Calculated properties

According to r2SCAN, Reuss's bound at 300 K, CaGa4As4 [P-3m1] has a r2SCAN-calculated K_Reuss at 300 K of 62.9 GPa.

According to r2SCAN, NbNF2 [#108] has a shear modulus of 35 GPa and an elastic modulus (E) of 66 GPa.

According to r2SCAN, Li2Pd3 [#194] has a calculated Eg of 0.00 eV.

At the r2SCAN+rVV10 level, Ba4Bi2Cd2O10(O2) [P1] shows a compression modulus of 98 GPa.

According to r2SCAN, InGa12AlN14 [#143] has a shear modulus of 109 GPa and an elastic modulus (E) of 275 GPa.

According to HSE06, KAl2GeAs [P3m1] has a calculated Eg of 0.72 eV.

According to r2SCAN, LiSi2BN4 [#31] has a volume of 8.3 A^3/atom.

At the Boltzmann equation in the hybrid HSE06 level, SrLa2Nb2WO12 [#15] (temperature: 600) shows a HSE06-BTE average phonon linewidth normalized by frequency at 600 K of 8.11 %.

According to Boltzmann equation in r2SCAN+U, Mg2Mo3O8 [P63mc] has a κC/(κP + κC) at T = 300 K (r2SCAN+U phonon BTE) of 1.90 %, a ratio of κph along the most conductive direction to that along the least conductive (300 K, Boltzmann equation, r²SCAN+U) of 1.87, a minimum over directions of the lattice thermal conductivity κl at 300 K from Boltzmann transport using r2SCAN with a Hubbard U correction of 12.07 W/(m·K), an average phonon linewidth-to-frequency ratio at 300 K from the Boltzmann transport equation with r2SCAN+U of 0.80 % and a r2SCAN+U direction-averaged lattice thermal conductivity κL at 300 K of 19.1 W/(m·K).

At the optB86b-vdW level, NH4F [#186] shows a magnetic moment per atom of 0.00 μB per atom.

At the r2SCAN+rVV10 level, a (0001)-oriented InGeS3 surface [#162] shows an ionization potential (IP) of 6.50 eV.

At the r2SCAN+D4 level, NbSi2P4 [#160] (remark: the magnetic order is undecided) shows a magnetic moment per atom of 0.09 μB per atom.

According to r2SCAN+rVV10, with independent particles, Hf4AsN4Br2 [#166] (gap: HSE06, wavelength: 248, period: 100, width: 30, height: 150) has a n (film, λ = 248 nm) of 2.90 and a thin-film extinction coefficient (k) at λ = 248 nm of 1.54.

According to r2SCAN, Ta3Rh3Sb4 [#220] has a compression modulus of 165 GPa.

According to r2SCAN, CaGaC3 [#166] has a formation energy of -0.29 eV atom⁻¹.

According to Boltzmann equation in PET-MAD, on a structure that the potential relaxed and DFT didn't, MgTi(PO4)2 [#12] (temperature: 300, grain: 20) has an average lattice thermal conductivity at 300 K from the Boltzmann transport equation with a machine-learned potential of 3.95 W/(m·K), a κph at 300 K along the most thermally conductive direction, from the BTE using a machine learning potential (MLP) of 4.88 W/(m·K), a lattice thermal conductivity along the least conductive direction at 300 K (BTE, machine-learned potential) of 2.19 W/(m·K), an anisotropy factor κ_lat(max)/κ_lat(min) at T = 300 K from the BTE with MLIP force constants of 2.23, an isotropic average of κl at 300 K in the absence of isotopic disorder (MLFF-based Boltzmann transport calculation) of 3.97 W/(m·K) and a MLIP-BTE average phonon linewidth normalized by frequency at 300 K of 3.99 %.

At the r2SCANh level, Zn3Te2S [#4] shows a formation energy of -0.72 eV atom⁻¹.

According to r2SCAN, Li7I8 [#12] has a high-frequency dielectric constant of 4.00.

At the Boltzmann equation in r2SCAN level, Fe2Ga3N5 [#36] (temperature: 300) shows a mean ratio of phonon line width to phonon frequency at 300 K (DFT-BTE, r2SCAN) of 0.26 % and a wave-like tunneling fraction of the lattice thermal conductivity at 300 K from the Boltzmann transport equation with r2SCAN of 0.48 %.

According to HSE06, Y3CuO6 [#2] (temperature: 600) has a κL along the highest-κL direction (BTE, HSE06, 600 K) of 3.89 W/(m·K), a direction-averaged LTC in the isotopically pure limit at 600 K (phonon BTE at the HSE06 level) of 3.47 W/(m·K), a Γ_4ph/Γ_total of heat-carrying modes (600 K, BTE, HSE06) of 14.4 %, a phonon MFP at 50% of cumulative κL at 600 K from the HSE06 Boltzmann transport equation of 16.9 nm, an aa component of the lattice thermal conductivity tensor at 600 K (phonon Boltzmann equation, DFT-HSE06) of 3.57 W/(m·K) and a b-axis lattice thermal conductivity at 600 K (HSE06, phonon BTE) of 3.77 W/(m·K).

At the r2SCAN level, K3Pb5ThF17 [#1] shows a compression modulus of 42 GPa.

According to Boltzmann equation in r2SCAN+rVV10, Ag2Sn2Ge3P6 [#121] (temperature: 300) has a mean ratio of phonon line width to phonon frequency at 300 K (DFT-BTE, r2SCAN) of 1.24 % and a wave-like tunneling fraction of the lattice thermal conductivity at 300 K from the Boltzmann transport equation with r2SCAN of 10.92 %.

According to PBEsol, Ti2Tc5Ge2 [P3m1] has a formation energy of -0.41 eV atom⁻¹.

At the r2SCAN level, LuAu3O6 [#12] shows a shear modulus of 37 GPa and an elastic modulus (E) of 99 GPa.